DFT results

With MS2, we obtain for a neutral Sc-on-Y antisite (site 1 of 2) in Y3Sc2InN6 in P2/m (24-atom cell, from the pure elements) (remark: doubtful: it includes the strain energy of another functional's geometry) a formation energy E_f of -0.42 eV. With LDA, we obtain for a neutral Sb-site vacancy (site 1 of 5) in monoclinic ordered Ga0.8Al0.2Sb in Cm, no. 8 (pure-element reservoirs, 30-atom supercell) (remark: doubtful: it includes the strain energy of another functional's geometry) a formation energy E_f of 3.10 eV. Calculations on a neutral Se-site vacancy (next to 2 Mo and 1 V) in orthorhombic tungsten molybdenum vanadium selenide WMo2VSe8 in Pmm2, no. 25 (pure-element reservoirs, 24-atom supercell) with rVV10 yield a formation energy E_f of 2.58 eV. Calculations on a neutral Cu-site vacancy in monoclinic intermetallic Ag7Cu2 in C2/m, no. 12 (36-atom supercell, Cu-rich conditions) with GGA-PBEsol yield a formation energy E_f of 0.60 eV. Calculations on a neutral Cd-on-Zn antisite defect (site 1 of 5) in orthorhombic ordered Cd0.375Zn0.625Se in Pmm2, no. 25 (pure-element reservoirs, 32-atom supercell) with SevenNet-l3i5 (machine-learned potential) yield a formation energy E_f of 0.21 eV. Calculations on a neutral B-on-Ga antisite defect in trigonal GaBNP in P3m1, no. 156 (pure-element reservoirs, 36-atom supercell) with SevenNet-0 (machine-learned potential) yield a formation energy E_f of -0.08 eV. With LDA, we obtain for neutral N at an interstitial site in cubic intermetallic ZrPtNi4 in F-43m, no. 216 (pure-element reservoirs, 24-atom supercell) (remark: doubtful: it includes the strain energy of another functional's geometry) a formation energy E_f of 0.46 eV. Calculations on a neutral Al-site vacancy (site 1 of 2) in rhombohedral zinc aluminum tin oxide ZnAl2SnO6 in R3, no. 146 (pure-element reservoirs, 40-atom supercell) with MACE-MPA-0 (machine-learned potential) yield a formation energy E_f of 10.32 eV. Calculations on a neutral Se-site vacancy (site 3 of 4) in monoclinic MoVS2Se2 in Pm, no. 6 (pure-element reservoirs, 24-atom supercell) with r²SCAN (remark: doubtful: it includes the strain energy of another functional's geometry) yield a formation energy E_f of 1.93 eV. With r2SCAN+D3(BJ), we obtain for neutral Li at an interstitial site in trigonal Hf2Zr2S5Se3 in P3m1, no. 156 (pure-element reservoirs, 36-atom supercell) a formation energy E_f of -1.76 eV. Calculations on a neutral Bi-on-Ga antisite defect in cubic intermetallic ZnGaBi in F-43m, no. 216 (pure-element reservoirs, 24-atom supercell) with GGA-PBEsol (remark: doubtful) yield a formation energy E_f of 0.48 eV. With r²SCAN, we obtain for a neutral Zn-on-Ge antisite defect (5-fold site) in tetragonal strontium zinc gallium germanide Sr2ZnGa4Ge3 in P-4m2, no. 115 (pure-element reservoirs, 30-atom supercell) (remark: doubtful) a formation energy E_f of -0.06 eV.